{"compound": "As1 In1 K1", "space_group": "C2/m", "method": "r2SCAN", "softest optical mode frequency at q = 0 (negative if unstable) [cm⁻¹]": 75.05}
{"compound": "N1 O2 Zr6", "space_group": "P-31m", "method": "r2SCAN", "cell volume per atom [Å³ per atom]": 16.2}